Relaxed structures from a DFT study of a Mo vacancy near the interface of amorphous HfO2 on monolayer MoS2

They can include metastable forms and reference structures, such as a clean host or a free molecule. Learned potentials proposed many of the starting structures, and made any amorphous part.

A periodic cell (H8Hf46Mo15O96S32), relaxed in HSE06+D3(BJ):
197
Lattice="12.6898 0 0 0 10.9897 0 0 0 19.6023" pbc="T T T"
S 12.193 9.738 1.421
S 12.363 4.022 1.539
S 9.179 4.134 1.543
S 1.254 6.725 1.532
S 7.583 6.896 1.525
S 10.82 6.886 1.495
S 9.084 9.696 1.537
S 1.28 1.278 1.589
S 4.391 1.332 1.602
S 7.526 1.395 1.569
S 10.72 1.408 1.572
S 2.848 4.075 1.586
S 5.989 4.139 1.551
S 4.349 6.941 1.618
S 5.924 9.647 1.606
S 2.13 9.21 2.932
Mo 12.421 5.877 3.022
Mo 9.195 5.987 3.04
Mo 10.75 8.786 2.975
Mo 9.122 0.498 3.091
Mo 12.301 0.467 3.089
Mo 1.257 3.145 3.107
Mo 4.441 3.193 3.116
Mo 7.58 3.242 3.083
Mo 10.743 3.223 3.1
Mo 2.831 5.889 3.137
Mo 6.007 5.98 3.078
Mo 7.559 8.714 3.082
Mo 2.883 0.497 3.212
Mo 5.967 0.461 3.152
Mo 4.478 8.738 3.211
S 10.834 6.921 4.507
S 12.297 9.619 4.492
S 7.568 1.425 4.649
S 10.708 1.398 4.631
S 12.358 4.103 4.613
S 6.022 4.167 4.624
S 9.173 4.187 4.615
S 1.269 6.731 4.616
S 7.621 6.881 4.597
S 9.17 9.611 4.554
S 1.202 1.339 4.665
S 4.433 1.425 4.729
S 2.852 4.061 4.652
S 4.439 6.85 4.665
S 6.061 9.614 4.722
S 2.872 9.633 4.76
H 9.053 10.115 6.668
H 11.337 7.449 6.861
H 9.024 3.409 7.131
O 2.484 2.029 7.207
O 11.908 10.677 7.249
O 12.068 2.578 7.328
O 12.166 7.528 7.34
O 9.163 10.787 7.345
Hf 10.731 1.201 7.534
H 6.306 5.437 7.45
O 1.611 4.769 7.614
O 6.727 6.303 7.556
O 3.64 6.634 7.652
O 5.333 3.89 7.797
O 4.307 9.814 7.797
O 8.96 2.82 7.896
O 1.911 9.798 7.945
Hf 3.097 0.535 8.322
O 5.171 1.1 8.256
Hf 1.045 2.867 8.326
Hf 3.604 4.741 8.291
O 11.018 5.018 8.327
Hf 12.659 9.3 8.383
O 7.564 8.996 8.477
Hf 0.107 5.836 8.55
Hf 3.25 8.246 8.628
Hf 6.596 2.601 8.659
Hf 5.977 10.229 8.84
O 1.292 7.537 9.049
O 7.5 0.678 9.241
O 1.07 1.131 9.296
Hf 7.213 7.068 9.256
O 10.47 0.721 9.431
O 9.108 6.433 9.427
O 10.715 8.849 9.394
Hf 9.111 10.064 9.396
O 2.972 3.211 9.579
O 7.501 4.376 9.56
Hf 9.628 4.411 9.594
O 5.301 8.105 9.562
O 0.558 4.264 9.867
O 3.73 5.535 10.178
O 3.178 0.173 10.32
O 0.447 9.724 10.337
O 12.219 6.553 10.439
O 5.965 2.541 10.524
O 11.116 3.196 10.578
O 3.065 8.291 10.742
O 8.464 8.542 10.843
O 5.797 10.576 10.773
Hf 10.233 7.354 10.924
O 8.565 2.639 11.026
O 6.499 6.22 11.065
Hf 1.182 0.525 11.185
Hf 0.883 7.964 11.163
Hf 10.32 1.568 11.316
Hf 4.628 6.987 11.283
O 8.889 10.93 11.305
Hf 7.118 1.064 11.424
O 10.281 5.349 11.361
Hf 2.987 3.98 11.461
Hf 6.872 4.158 11.556
Hf 12.221 4.674 11.62
Hf 4.056 10.202 11.862
O 1.536 5.387 11.961
O 1.824 2.294 12.092
O 11.657 8.268 12.112
O 12.064 0.769 12.187
O 4.923 4.23 12.297
O 5.234 8.601 12.484
O 2.085 10.235 12.473
Hf 8.293 9.302 12.757
O 4.571 0.638 13.043
O 6.892 2.429 13.043
O 8.219 4.685 13.037
O 9.305 7.403 12.984
O 1.541 7.875 13.012
O 3.791 6.536 13.121
O 7.155 10.874 13.169
O 9.838 1.698 13.297
O 12.342 3.586 13.354
O 9.983 9.837 13.517
O 12.227 6.158 13.644
O 2.824 4.019 13.681
Hf 1.819 6.069 13.97
Hf 11.088 7.952 14.044
Hf 11.214 0.362 14.129
Hf 1.354 2.598 14.13
O 6.061 5.962 14.19
Hf 8.576 3.028 14.281
Hf 5.049 7.74 14.325
Hf 5.938 0.904 14.437
Hf 4.678 4.477 14.442
Hf 8.094 6.298 14.4
O 7.215 8.322 14.384
Hf 1.634 9.447 14.369
O 12.29 9.595 14.517
O 1.734 0.535 14.654
O 3.592 9.102 14.82
O 4.834 2.512 15.139
O 10.042 6.191 15.128
Hf 11.611 4.789 15.163
O 12.482 1.763 15.331
O 0.978 4.557 15.305
O 10.229 3.284 15.446
O 1.384 7.536 15.356
O 7.567 1.796 15.533
O 7.857 4.548 15.515
O 3.482 5.85 15.456
O 5.745 10.315 15.654
O 10.227 0.538 15.805
O 10.002 8.714 15.872
O 2.301 2.587 16.093
O 12.036 6.519 16.429
O 5.273 7.819 16.355
O 7.884 6.961 16.482
O 5.324 4.527 16.591
Hf 7.093 8.919 16.57
O 1.685 9.674 16.622
Hf 1.32 0.718 16.698
Hf 3.923 9.51 16.831
Hf 11.27 2.086 17.022
Hf 4.271 2.45 17.093
O 11.882 4.071 17.143
Hf 10.232 7.121 17.106
Hf 0.874 7.721 17.232
O 8.122 10.519 17.168
O 3.375 0.53 17.29
Hf 1.266 3.977 17.276
Hf 7.238 5.084 17.329
Hf 10.318 10.185 17.348
O 12.118 0.131 17.392
Hf 3.837 5.987 17.436
Hf 7.79 1.555 17.499
O 1.687 5.914 17.817
O 3.098 7.919 17.794
O 5.84 1.561 17.914
O 11.687 8.464 17.903
O 0.594 2.207 17.998
O 3.29 3.989 18.035
O 7.843 3.44 18.131
O 5.677 9.483 18.131
O 9.784 1.287 18.176
O 9.21 5.661 18.211
O 9.079 8.525 18.279
H 5.853 10.378 18.449
O 5.689 6.083 18.528
H 9.583 4.876 18.617
H 5.854 6.837 19.097
H 9.003 8.38 19.223

A periodic cell (H8Hf46Mo15O96S32, charge -1, net moment 1 μB), relaxed in HSE06+D3(BJ):
197
Lattice="12.6898 0 0 0 10.9897 0 0 0 19.6023" pbc="T T T"
S 12.091 9.904 1.313
S 1.204 1.466 1.531
S 7.521 1.576 1.538
S 12.278 4.186 1.548
S 7.5 7.03 1.528
S 10.725 6.997 1.493
S 9.053 9.837 1.515
S 4.388 1.55 1.552
S 10.656 1.577 1.559
S 2.755 4.224 1.573
S 5.936 4.301 1.556
S 9.121 4.282 1.567
S 1.158 6.92 1.563
S 4.261 7.074 1.622
S 2.833 9.806 1.583
S 5.944 9.814 1.567
Mo 12.246 0.567 3.011
Mo 12.31 6.039 3.033
Mo 10.71 8.9 2.957
Mo 2.816 0.609 3.083
Mo 5.972 0.647 3.096
Mo 9.082 0.647 3.075
Mo 1.172 3.284 3.096
Mo 4.377 3.358 3.092
Mo 7.525 3.391 3.093
Mo 10.689 3.366 3.122
Mo 2.703 6.025 3.142
Mo 5.92 6.134 3.089
Mo 9.109 6.131 3.059
Mo 7.519 8.861 3.057
Mo 4.372 8.955 3.136
S 12.404 9.656 4.331
S 10.748 7.057 4.528
S 9.137 9.747 4.529
S 1.168 1.42 4.59
S 4.386 1.544 4.629
S 10.688 1.498 4.622
S 7.53 1.569 4.644
S 2.773 4.178 4.641
S 5.939 4.315 4.625
S 9.105 4.325 4.636
S 12.298 4.252 4.629
S 1.216 6.868 4.645
S 7.526 7.046 4.603
S 4.312 7.054 4.628
S 6.013 9.808 4.64
S 2.917 9.843 4.691
H 9.023 10.101 6.653
H 11.389 7.416 6.811
H 9.017 3.366 7.133
O 2.509 1.999 7.23
O 11.917 10.618 7.234
O 12.08 2.534 7.348
H 6.321 5.391 7.439
O 12.182 7.483 7.352
O 9.171 10.739 7.356
Hf 10.748 1.149 7.508
O 1.62 4.722 7.63
O 6.752 6.249 7.566
O 3.666 6.569 7.672
O 5.35 3.837 7.811
O 4.327 9.754 7.841
O 8.961 2.781 7.902
O 1.923 9.74 7.969
Hf 3.113 0.472 8.304
O 5.194 1.048 8.255
Hf 1.06 2.816 8.337
Hf 3.616 4.682 8.296
O 11.029 4.966 8.339
Hf 12.675 9.254 8.381
O 7.583 8.942 8.489
Hf 0.117 5.788 8.553
Hf 3.265 8.188 8.632
Hf 6.614 2.55 8.658
Hf 6 10.18 8.846
O 1.305 7.481 9.062
O 7.52 0.631 9.252
O 1.075 1.075 9.297
Hf 7.228 7.012 9.263
O 10.484 0.681 9.418
O 9.126 6.383 9.439
O 10.732 8.803 9.407
Hf 9.132 10.018 9.394
O 2.982 3.167 9.6
O 7.513 4.333 9.573
Hf 9.64 4.359 9.601
O 5.324 8.041 9.577
O 0.571 4.218 9.879
O 3.748 5.485 10.19
O 3.194 0.133 10.316
O 0.461 9.673 10.346
O 12.229 6.506 10.446
O 5.985 2.49 10.528
O 11.131 3.149 10.587
O 3.082 8.244 10.747
O 5.817 10.527 10.779
Hf 10.248 7.306 10.933
O 8.481 8.494 10.852
O 8.584 2.591 11.029
O 6.518 6.171 11.084
Hf 1.2 0.477 11.184
Hf 0.898 7.914 11.168
Hf 10.34 1.515 11.313
Hf 4.647 6.938 11.289
O 8.911 10.882 11.308
Hf 7.139 1.016 11.425
O 10.295 5.3 11.372
Hf 3 3.94 11.471
Hf 6.886 4.108 11.564
Hf 12.235 4.629 11.625
Hf 4.069 10.157 11.856
O 1.548 5.35 11.97
O 1.836 2.247 12.1
O 11.673 8.219 12.122
O 12.079 0.72 12.189
O 4.938 4.18 12.307
O 5.245 8.559 12.488
O 2.104 10.192 12.478
Hf 8.309 9.255 12.761
O 4.589 0.585 13.048
O 6.911 2.38 13.048
O 8.234 4.638 13.045
O 9.322 7.356 12.992
O 1.56 7.833 13.019
O 3.807 6.489 13.132
O 7.174 10.829 13.174
O 9.854 1.652 13.297
O 12.359 3.545 13.36
O 9.998 9.789 13.525
O 2.836 3.976 13.689
O 12.244 6.119 13.658
Hf 1.832 6.028 13.982
Hf 11.226 0.318 14.137
Hf 1.367 2.554 14.135
Hf 11.102 7.91 14.055
O 6.076 5.918 14.197
Hf 8.592 2.981 14.288
Hf 5.067 7.7 14.329
Hf 5.955 0.858 14.442
Hf 8.11 6.252 14.408
O 7.232 8.275 14.385
Hf 1.651 9.403 14.377
Hf 4.691 4.436 14.452
O 12.307 9.553 14.518
O 1.751 0.49 14.659
O 3.608 9.059 14.832
O 4.851 2.468 15.14
O 10.059 6.151 15.138
Hf 11.626 4.749 15.173
O 12.495 1.717 15.328
O 0.992 4.515 15.313
O 10.246 3.239 15.446
O 1.393 7.494 15.365
O 7.585 1.747 15.54
O 7.873 4.503 15.521
O 3.49 5.801 15.468
O 5.766 10.271 15.662
O 10.243 0.488 15.812
O 10.021 8.673 15.887
O 2.314 2.544 16.095
O 12.054 6.47 16.447
O 5.292 7.775 16.351
O 7.902 6.918 16.487
O 5.34 4.485 16.593
Hf 7.111 8.873 16.581
O 1.704 9.63 16.628
Hf 1.34 0.673 16.702
Hf 3.943 9.464 16.844
Hf 11.288 2.039 17.024
Hf 4.286 2.405 17.098
O 11.895 4.024 17.146
Hf 10.254 7.083 17.121
Hf 0.895 7.677 17.249
O 8.138 10.471 17.181
O 3.396 0.487 17.283
Hf 1.281 3.933 17.282
Hf 7.255 5.042 17.338
O 12.139 0.086 17.385
Hf 10.338 10.145 17.376
Hf 7.804 1.508 17.509
Hf 3.852 5.938 17.45
O 1.701 5.865 17.832
O 3.11 7.866 17.779
O 5.857 1.529 17.908
O 11.712 8.423 17.906
O 0.605 2.163 17.991
O 3.304 3.941 18.037
O 7.867 3.396 18.126
O 5.699 9.391 18.134
O 9.804 1.238 18.174
O 9.223 5.62 18.209
O 9.107 8.483 18.299
O 5.702 6.041 18.527
H 5.882 10.234 18.563
H 9.587 4.855 18.66
H 5.859 6.751 19.154
H 9.031 8.344 19.244

A periodic cell (H8Hf46Mo15O96S32, charge -1, net moment 1 μB), relaxed in HSE06+D3(BJ):
197
Lattice="12.6898 0 0 0 10.9897 0 0 0 19.6023" pbc="T T T"
S 4.379 1.686 1.535
S 5.92 4.397 1.546
S 1.1 6.986 1.532
S 7.471 7.131 1.53
S 10.651 7.072 1.532
S 4.243 7.179 1.55
S 5.944 9.935 1.538
S 9.097 9.896 1.521
S 2.877 10.001 1.509
S 1.171 1.603 1.563
S 10.664 1.634 1.568
S 7.529 1.654 1.552
S 2.725 4.328 1.552
S 12.221 4.298 1.567
S 9.086 4.361 1.58
S 12.655 9.647 2.122
Mo 7.489 8.975 3.05
Mo 9.093 0.705 3.097
Mo 2.825 0.768 3.094
Mo 5.946 0.754 3.083
Mo 12.235 0.8 3.113
Mo 1.151 3.424 3.105
Mo 10.643 3.433 3.137
Mo 4.356 3.488 3.082
Mo 7.494 3.483 3.097
Mo 12.213 6.129 3.084
Mo 2.656 6.159 3.062
Mo 5.871 6.241 3.061
Mo 9.051 6.202 3.085
Mo 10.59 8.885 3.064
Mo 4.346 9.053 3.055
S 12.579 9.667 4.153
S 1.18 1.602 4.634
S 7.507 1.648 4.635
S 4.39 1.69 4.629
S 12.243 4.333 4.649
S 2.752 4.355 4.621
S 5.904 4.437 4.617
S 1.126 7.009 4.584
S 10.639 7.093 4.615
S 4.25 7.187 4.567
S 7.448 7.152 4.593
S 9.068 9.829 4.582
S 5.942 9.902 4.61
S 2.862 9.993 4.619
S 10.635 1.596 4.688
S 9.052 4.396 4.653
H 8.986 10.101 6.677
H 11.358 7.383 6.866
H 9.052 3.324 7.142
O 2.544 1.985 7.247
O 11.937 10.553 7.166
O 12.107 2.495 7.359
H 6.343 5.364 7.428
O 12.18 7.456 7.361
O 9.193 10.717 7.385
Hf 10.789 1.101 7.513
O 1.636 4.698 7.637
O 6.775 6.22 7.564
O 3.688 6.538 7.671
O 5.37 3.805 7.813
O 4.344 9.724 7.839
O 8.994 2.747 7.916
O 1.937 9.713 7.963
Hf 3.133 0.443 8.303
O 5.215 1.016 8.258
Hf 1.085 2.793 8.349
Hf 3.636 4.651 8.293
O 11.047 4.937 8.341
Hf 0.001 9.226 8.382
O 7.602 8.913 8.492
Hf 0.132 5.761 8.554
Hf 3.28 8.158 8.625
Hf 6.635 2.52 8.659
Hf 6.016 10.148 8.85
O 1.316 7.461 9.054
O 7.537 0.601 9.261
O 1.088 1.039 9.291
Hf 7.246 6.981 9.261
O 10.535 0.63 9.424
O 9.144 6.356 9.442
O 10.751 8.772 9.41
Hf 9.149 9.987 9.405
O 2.997 3.143 9.608
O 7.531 4.307 9.573
Hf 9.657 4.329 9.601
O 5.342 8.015 9.575
O 0.588 4.192 9.885
O 3.764 5.459 10.188
O 3.21 0.107 10.315
O 0.477 9.647 10.347
O 12.247 6.479 10.449
O 6.003 2.463 10.528
O 11.149 3.121 10.588
O 3.096 8.217 10.742
O 5.833 10.497 10.783
Hf 10.266 7.277 10.936
O 8.499 8.467 10.859
O 8.603 2.562 11.025
O 6.532 6.143 11.082
Hf 1.218 0.452 11.183
Hf 0.915 7.888 11.169
Hf 10.358 1.488 11.311
Hf 4.662 6.914 11.285
O 8.929 10.857 11.312
Hf 7.154 0.989 11.428
O 10.313 5.272 11.375
Hf 3.014 3.919 11.475
Hf 6.901 4.081 11.563
Hf 12.25 4.602 11.628
Hf 4.085 10.133 11.859
O 1.561 5.328 11.974
O 1.85 2.224 12.102
O 11.69 8.193 12.125
O 12.098 0.696 12.19
O 4.953 4.15 12.309
O 5.255 8.532 12.491
O 2.12 10.168 12.479
Hf 8.325 9.229 12.767
O 4.607 0.562 13.047
O 6.929 2.355 13.047
O 8.251 4.612 13.043
O 9.34 7.331 12.997
O 1.575 7.811 13.022
O 3.819 6.46 13.125
O 7.19 10.803 13.178
O 9.874 1.63 13.295
O 12.373 3.522 13.367
O 10.015 9.766 13.526
O 2.848 3.953 13.694
O 12.259 6.096 13.666
Hf 1.845 6.006 13.986
Hf 11.245 0.296 14.132
Hf 1.38 2.531 14.138
Hf 11.119 7.885 14.058
O 6.091 5.892 14.192
Hf 8.608 2.957 14.288
Hf 5.074 7.668 14.33
Hf 5.969 0.833 14.446
Hf 8.125 6.227 14.407
O 7.243 8.25 14.385
Hf 1.665 9.38 14.38
Hf 4.706 4.411 14.451
O 12.321 9.53 14.523
O 1.762 0.467 14.66
O 3.62 9.034 14.835
O 4.862 2.443 15.14
O 10.074 6.128 15.144
Hf 11.639 4.728 15.181
O 12.509 1.69 15.337
O 1.006 4.496 15.32
O 10.261 3.217 15.448
O 1.401 7.473 15.371
O 7.597 1.729 15.541
O 7.888 4.48 15.518
O 3.511 5.79 15.461
O 5.772 10.25 15.669
O 10.258 0.471 15.805
O 10.036 8.649 15.884
O 2.323 2.521 16.098
O 5.304 7.75 16.349
O 12.063 6.456 16.461
O 7.916 6.891 16.483
O 5.353 4.463 16.589
Hf 7.122 8.844 16.585
O 1.71 9.61 16.633
Hf 1.348 0.651 16.705
Hf 3.958 9.446 16.846
Hf 11.298 2.019 17.029
Hf 4.296 2.382 17.098
O 11.908 4.003 17.15
Hf 10.261 7.064 17.129
O 8.146 10.456 17.157
O 3.405 0.465 17.28
Hf 1.295 3.911 17.288
Hf 7.267 5.02 17.336
Hf 0.905 7.657 17.258
O 12.141 0.063 17.406
Hf 3.866 5.922 17.448
Hf 10.333 10.127 17.355
Hf 7.81 1.488 17.512
O 1.718 5.846 17.825
O 3.12 7.848 17.777
O 5.867 1.513 17.911
O 11.71 8.411 17.935
O 0.615 2.139 17.994
O 3.318 3.922 18.032
O 7.888 3.376 18.121
O 5.713 9.35 18.139
O 9.811 1.206 18.176
O 9.229 5.607 18.216
O 9.088 8.471 18.286
O 5.718 6.026 18.517
H 5.896 10.171 18.605
H 9.589 4.85 18.684
H 5.873 6.728 19.154
H 8.989 8.313 19.226

A periodic cell (H8Hf46Mo15O96S32, charge -2, net moment 2 μB), relaxed in HSE06+D3(BJ):
197
Lattice="12.6898 0 0 0 10.9897 0 0 0 19.6023" pbc="T T T"
S 12.029 9.945 1.3
S 1.173 1.469 1.534
S 4.361 1.572 1.536
S 7.492 1.603 1.528
S 12.261 4.212 1.545
S 5.919 4.314 1.545
S 10.722 7.031 1.5
S 7.496 7.057 1.516
S 9.007 9.873 1.501
S 10.613 1.615 1.554
S 2.735 4.237 1.556
S 9.102 4.313 1.564
S 1.145 6.965 1.559
S 4.268 7.08 1.574
S 2.786 9.828 1.573
S 5.911 9.843 1.553
Mo 10.655 8.944 2.947
Mo 12.187 0.607 3.008
Mo 12.32 6.058 3.042
Mo 7.485 8.892 3.043
Mo 2.812 0.609 3.077
Mo 5.94 0.675 3.084
Mo 9.044 0.678 3.071
Mo 1.157 3.302 3.085
Mo 4.353 3.378 3.078
Mo 7.504 3.417 3.086
Mo 10.66 3.393 3.119
Mo 2.715 6.059 3.095
Mo 5.908 6.155 3.066
Mo 9.097 6.158 3.056
Mo 4.348 8.938 3.1
S 12.33 9.715 4.316
S 10.739 7.099 4.52
S 9.087 9.778 4.524
S 1.139 1.43 4.573
S 10.644 1.531 4.628
S 4.364 1.571 4.619
S 7.493 1.596 4.638
S 2.754 4.221 4.62
S 5.915 4.34 4.61
S 12.285 4.262 4.62
S 9.082 4.355 4.633
S 1.182 6.894 4.629
S 4.3 7.065 4.598
S 7.506 7.074 4.587
S 5.961 9.823 4.62
S 2.868 9.862 4.664
H 9.005 10.106 6.637
H 11.463 7.421 6.731
H 8.994 3.36 7.125
O 2.521 2.001 7.25
O 11.934 10.625 7.257
O 12.075 2.535 7.378
H 6.326 5.389 7.419
O 12.194 7.482 7.357
O 9.181 10.717 7.36
Hf 10.748 1.145 7.484
O 1.624 4.714 7.643
O 6.757 6.241 7.576
O 3.68 6.556 7.684
O 5.357 3.826 7.82
O 8.947 2.784 7.903
O 4.334 9.743 7.851
O 1.93 9.729 7.983
Hf 3.119 0.462 8.301
O 5.202 1.038 8.262
Hf 1.065 2.809 8.345
Hf 3.62 4.669 8.291
O 11.034 4.959 8.348
Hf 12.682 9.247 8.383
Hf 0.121 5.784 8.546
O 7.589 8.932 8.496
Hf 3.272 8.176 8.634
Hf 6.624 2.542 8.656
Hf 6.007 10.172 8.847
O 1.316 7.466 9.073
O 7.526 0.622 9.255
O 1.086 1.066 9.305
Hf 7.234 7.003 9.267
O 10.473 0.687 9.407
O 9.133 6.376 9.444
O 10.742 8.801 9.419
Hf 9.14 10.013 9.39
O 2.99 3.164 9.613
O 7.518 4.33 9.582
Hf 9.645 4.351 9.603
O 5.333 8.031 9.583
O 0.579 4.214 9.888
O 3.755 5.48 10.192
O 3.205 0.126 10.317
O 12.231 6.5 10.444
O 0.473 9.661 10.354
O 5.996 2.481 10.531
O 11.137 3.144 10.593
O 3.091 8.239 10.752
O 5.829 10.516 10.782
Hf 10.256 7.301 10.936
O 8.489 8.486 10.858
O 8.592 2.582 11.03
O 6.527 6.163 11.092
Hf 1.211 0.468 11.188
Hf 0.906 7.9 11.172
Hf 10.348 1.505 11.306
Hf 4.655 6.93 11.289
O 8.918 10.873 11.31
Hf 7.147 1.008 11.428
O 10.3 5.295 11.377
Hf 3.003 3.942 11.473
Hf 6.893 4.099 11.567
Hf 12.24 4.626 11.624
Hf 4.079 10.149 11.857
O 1.552 5.357 11.973
O 1.845 2.241 12.106
O 11.683 8.207 12.127
O 12.087 0.713 12.185
O 4.943 4.169 12.308
O 5.253 8.551 12.491
O 2.119 10.19 12.486
Hf 8.316 9.246 12.765
O 8.245 4.627 13.046
O 9.332 7.349 12.997
O 1.571 7.832 13.025
O 4.604 0.572 13.053
O 6.92 2.371 13.052
O 3.813 6.481 13.131
O 7.185 10.822 13.181
O 9.863 1.644 13.295
O 12.369 3.546 13.362
O 10.007 9.781 13.525
O 2.84 3.976 13.692
O 12.255 6.119 13.669
Hf 1.838 6.027 13.988
Hf 11.233 0.313 14.138
Hf 1.373 2.551 14.139
Hf 11.11 7.905 14.062
O 6.086 5.909 14.189
Hf 8.601 2.971 14.292
Hf 5.074 7.689 14.332
Hf 8.119 6.244 14.409
O 7.24 8.265 14.385
Hf 1.663 9.399 14.385
Hf 5.966 0.848 14.452
Hf 4.698 4.432 14.453
O 12.317 9.549 14.516
O 1.76 0.486 14.662
O 3.621 9.055 14.838
O 4.856 2.46 15.134
O 10.07 6.145 15.141
Hf 11.634 4.745 15.18
O 12.501 1.713 15.323
O 1.001 4.513 15.319
O 10.256 3.233 15.443
O 1.398 7.492 15.373
O 7.596 1.737 15.546
O 7.881 4.495 15.518
O 3.503 5.805 15.466
O 5.777 10.266 15.679
O 10.253 0.477 15.812
O 10.03 8.665 15.889
O 2.318 2.542 16.095
O 5.303 7.764 16.344
O 12.064 6.463 16.457
O 7.913 6.904 16.483
O 5.35 4.479 16.581
Hf 7.127 8.856 16.596
O 1.715 9.627 16.632
Hf 1.351 0.669 16.706
Hf 3.962 9.462 16.853
Hf 11.296 2.032 17.026
Hf 4.294 2.405 17.096
O 11.903 4.018 17.145
Hf 10.264 7.079 17.129
O 8.15 10.462 17.176
O 3.408 0.483 17.276
Hf 1.289 3.93 17.29
Hf 7.27 5.03 17.342
Hf 0.906 7.675 17.262
O 12.151 0.08 17.376
Hf 10.349 10.141 17.388
Hf 7.806 1.492 17.521
Hf 3.865 5.937 17.454
O 1.714 5.863 17.826
O 3.119 7.862 17.772
O 5.862 1.544 17.899
O 11.718 8.424 17.902
O 0.61 2.157 17.985
O 3.313 3.942 18.027
O 7.892 3.383 18.113
O 5.717 9.324 18.142
O 9.816 1.223 18.169
O 9.229 5.614 18.205
O 9.107 8.477 18.296
O 5.719 6.022 18.513
H 9.583 4.884 18.717
H 5.903 10.059 18.733
H 5.867 6.66 19.216
H 9.024 8.34 19.242
